Computed values

| compound | symmetry | system | method | remark | result |
|---|---|---|---|---|---|
| tetragonal lead titanate | P4mm, tetragonal | -2% biaxial strain parallel to (110) | optB88-vdW | - | hole effective mass (harmonic mean over directions) 0.483 m₀; E_strained − E_unstrained 6.962 meV/atom; average in-plane normal stress (+ tensile, − compressive) -4.155 GPa |
| A15 V3Sn | Pm-3n | +0.5% biaxial strain in the (001) plane | GGA-PBE | - | DOS within ~0.2 eV of E_F 1.483 states/eV per atom; E_strained − E_unstrained 0.301 meV/atom; average in-plane normal stress (+ tensile, − compressive) 0.870 GPa |
| Ba2HfS4 | I4/mmm, tetragonal | - | GGA-PBE | - | volume per atom 27.8 Å³ per atom |
| HfMo2ReS8 | P3m1, trigonal | - | PBE+D3(BJ) | - | DOS within ~0.4 eV of E_F 0.267 states/eV per atom; spin polarization ratio near the Fermi energy 13.14 %; maximum local spin moment 0.375 Bohr magnetons |
| ordered Sn0.2Si0.8C | P3m1, trigonal | +0.75% biaxial strain parallel to (0001) | GGA-PBEsol | - | E_strained − E_unstrained 1.917 meV/atom; average in-plane normal stress (+ tensile, − compressive) 3.652 GPa |
| HfZrSnO6 | P3m1 | - | GGA-PBE | - | volume per atom 11.1 Å³ per atom |
| ordered PtS0.5Se1.5 | Cm, monoclinic | +0.8% biaxial strain parallel to (100) | DFT-LDA | - | volume per atom 18.9 Å³ per atom |
| Li2TaNbO6 | P4/mmm | - | mBJ | - | computed minimum direct band gap 3.012 eV |
| ordered PbHf0.5Zr0.5O3 | P4/mmm, tetragonal | under 16 GPa pressure | GGA-PBEsol | - | computed E_g 2.39 eV |
| NiCo3 | Pm-3m, cubic | - | PET-OMat-S (machine-learned potential) | - | v_L (polycrystal) 5.818 km/s; shear sound speed (polycrystalline) 3.255 km/s; Debye temperature from elastic wave velocities 487.7 K |
| ordered Sn0.5Ge0.5N | Ima2, orthorhombic | -2.25% (001) biaxial strain, out-of-plane dimension fixed | vdW-DF-C09 | - | computed E_g 0.39 eV |
| Sn3V2S2Se8 | P3m1, trigonal | - | GGA-PBE | - | magnetization M 0.15 μ_B/atom |
| VO2 (vanadium dioxide) | P42/mnm, tetragonal | lattice fixed to that of SnO2 | GGA-PBEsol | - | DOS within ~0.2 eV of E_F 1.086 states/eV per atom; spin polarization ratio near the Fermi energy 100 %; maximum local spin moment 1.191 Bohr magnetons |
| Li2OsFeN6 | R-3 | at 16 GPa | GGA-PBE | - | DOS within ~0.2 eV of E_F 0.565 states/eV per atom; spin polarization ratio near the Fermi energy 9.12 %; maximum local spin moment 0.268 Bohr magnetons |
| Ti6BSi2 | P-62m | +1.5% shear strain between [1-100] and [0001] | PET-OMAD-S (machine-learned potential) | - | E_strained − E_unstrained 1.077 meV/atom; shearing stress 1.599 GPa |
| MnCoSn2O6 | R3, rhombohedral | +3% biaxial strain parallel to (0001) | GGA-PBEsol | not the ground state | computed E_g 0.00 eV |